bare RuAl(110), Ti atom (bonded to 4 F, and to Ru of the surface) of intact adsorbed TiF4, coverage 1.00 per nm² | r2SCAN on r2SCAN+rVV10 geometries | ground-state partial charge on Ti from Bader analysis: 2.00 e | Bader atomic charge q(Ti) in the core-hole final state, hole charge counted: 1.66 e | Bader electron gain ΔN of the adsorbate in response to core ionization (overestimates the transferred charge): 1.20
gas-phase reaction HfCpCl3 + cyclo[NHSiH2NHSiH2] → Hf(NHSiH2NHSiH2(cyclo[CHCHCHCHCH]))Cl3, second reactant: a molecular model of a silazane ring of two Si; surface modeled: silicon nitride | PW6B95-D3(BJ)//ωB97X-D3(BJ) (remark: not checked against measurements; another of the model's groups binds in the highest saddle, which may lie too low; a structure keeps a stray imaginary mode) | activation enthalpy at 298 K relative to the separated reactants on the singlet surface: 70.8 kJ/mol
the reaction CH2OH* → HCHO* + H* on Si-terminated TaSi2(10-12) | harmonic transition-state theory on rev-vdW-DF2 (remark: this method missed its lab check on barriers) | log₁₀ of the forward rate constant kf (s⁻¹) at 200 °C: 6.7 | log₁₀ of the forward rate constant kf (s⁻¹) at 300 °C: 7.8 | log₁₀ of the forward rate constant kf (s⁻¹) at 400 °C: 8.5
the reaction CH3NH* → CH3* + NH* on Si-terminated MnP-type RhSi(011) (axes b < a < c) | r2SCAN+rVV10//rev-vdW-DF2 (remark: not checked against measurements) | reaction energy with each species adsorbed separately: 0.47 eV
r-TiO2 (rutile phase), pseudomorphic (111) layer on MoO2, C2/c symmetry | r2SCAN+rVV10 (remark: not checked against measurements) | strain energy E_strain relative to the zero-stress cell: 76.0 meV per formula unit | in-plane stress (σxx + σyy)/2 (tensile positive): 7.0 GPa | εin-plane imposed through the basal lattice constant (tensile strain positive): 5.76 % | in-plane strain imposed via lattice parameter c (positive = tensile): -5.76 %
a-InGaZnO4, Zn atom (bonded to 4 O; 3.61 Å from the defect) at an O vacancy (charge +2; the missing O was bonded to 1 In and 2 Ga; nearest metals Ga at 1.9 Å, Ga at 2.2 Å, In at 2.3 Å, Zn at 2.8 Å and Zn at 2.9 Å) | HSE06 on r2SCAN geometries (remark: such values missed their lab check; a learned potential made the glass) | ⁶⁷Zn quadrupole coupling constant (C_Q): 23.9 MHz
OH/H-terminated Ge(100)-(2×1) (one of each per dimer, all OH on the same side of the dimer row), band of the O-H stretch of hydrogen-bonded OH bonded to Ge (one mode per cell) at the reacting site after the step O-H* + Hf(NMe2)4 → O-Hf(NMe2)3* + HNMe2, cell area 1.3 nm² | r2SCAN+rVV10 (remark: the product may have lower forms; rough for a hydrogen-bonded group) | anharmonic frequency (Morse estimate): 2819 cm-1
gas-phase abstraction Rh(cod)Cp + OH → Rh(cyclo[CH2CH2CHCHCH2CHCHCH])Cp + H2O, cod: 1,5-cyclooctadiene | transition-state theory with Eckart tunneling on ωB97M-V//ωB97X-D3(BJ) (remark: not checked against measurements) | log10 of the fraction of collisions leading to reaction at 100 °C (high-pressure limit): -4.5 | log10 of the fraction of collisions leading to reaction at 200 °C (high-pressure limit): -4.4 | log10 of the fraction of collisions leading to reaction at 300 °C (high-pressure limit): -4.3 | log10 of the fraction of collisions leading to reaction at 400 °C (high-pressure limit): -4.2